Simulation summary

Li2MgTa2Nb2O8 [Pm]; r²SCAN; formation energy: -2.66 eV per atom
Ca5Y3Cu8O16 [P4/mmm]; r²SCAN; formation energy: -2.15 eV per atom
Sc2SbTe [R-3m]; r²SCAN; formation energy: -1.24 eV per atom
LiTaIrGa [F-43m]; HSE06; formation energy: -0.74 eV per atom
AgAlTeS [Cc]; r²SCAN+rVV10; formation energy: -0.62 eV per atom
MgTiNi2Bi2 [I-42d]; r²SCAN; formation energy: -0.32 eV per atom
thiospinel CuTi2S4 [Fd-3m]; r²SCAN; formation energy: -1.36 eV per atom
FeIn2SnO6 [R3]; r²SCAN; formation energy: -1.70 eV per atom